First-principles data

At the r2SCAN molecular dynamics level, the recoil ejection of MoS from the surface of molybdenum (100) (clean starting surface, added sulfur coverage 7.6 nm⁻²) (single trajectory, E$_{recoil}$ = 10.25 eV, whole-group kick of MoS (shared ligands counted) outward along the normal, 9 Mo-Mo + 3 Mo-S + 4 S-Mo anchoring bonds, Mo depth 1.25 Å below the highest atom, 0.79 nm² cell at 0 K) shows a local moment μ(MoS) (within atomic spheres, t = 14.51 fs) of 0.00 μB, a local moment μ(MoS) (within atomic spheres, t = 29.52 fs) of 1.70 μB, a local moment μ(MoS) (within atomic spheres, t = 45.95 fs) of 2.19 μB, a local moment μ(MoS) (within atomic spheres, t = 64.47 fs) of 2.33 μB, a local moment μ(MoS) (within atomic spheres, t = 86.5 fs) of 2.81 μB and a local moment μ(MoS) (within atomic spheres, t = 111.7 fs) of 2.92 μB.